* dried amorphous SiO2 with 1.4 × 10¹⁴ free OH/cm² and strained, exposed surface Si, reaction Mo(CO)6 → MoC6O6* (in which the surface's Si-O bond parts), cell footprint 1.45 nm²: r²SCAN+rVV10 (remark: one patch of a glass that a learned potential made; the slab has a lower form) product-state length of the newly formed O–Si bond 1.67 Å, product-state length of the newly formed C–O bond 1.34 Å